DFT results

With r²SCAN+rVV10, we obtain for rhombohedral Ra3 S4 Sn1 [R3m, no. 160] an enthalpy of formation of -1.87 eV per atom. Calculations on tetragonal Bi2 Pd1 [I4/mcm, no. 140] with DFT (r2SCAN) yield a crystal density of 11.84 g/cm3, a decomposition energy (negative if stable) of 84 meV per atom, a cohesive energy per atom of 3.02 eV per atom and a DOS at EF of 0.45 per eV per atom. In experiments on Bi2 Pd1 (α, C2/m), the density is 11.65 g/cm³ (X-ray density). Calculations on monoclinic BaS2 (barium disulfide) [C2/c, no. 15] with r²SCAN+rVV10 with independent particles and HSE06's gap, at long wavelengths yield an IPA birefringence Δn(0) in the static limit of 0.341 and a zero-frequency IPA refractive index n(0) of 2.17. With DFT (r2SCAN), we obtain for K2AlNbO5 [P63/mmc] a crystal density of 3.56 g/cm3 and a cohesive energy per atom of 5.66 eV per atom. Calculations on rhombohedral Bi1 In1 Se1 [R-3m, no. 166] with r²SCAN+rVV10 yield an enthalpy of formation of -0.39 eV per atom. Calculations on ThIrP [P3m1] with DFT (r2SCAN) yield a V/N of 19.9 A^3/atom. With DFT (r2SCAN), we obtain for orthorhombic Ba1 Mg2 S3 [Cmc2_1, no. 36] a total magnetic moment per atom of 0.00 μB per atom. Calculations on rhombohedral Al1 Cd1 Sb1 Te1 [R3m, no. 160] with DFT (r2SCAN) yield a decomposition energy (negative if stable) of 18 meV per atom.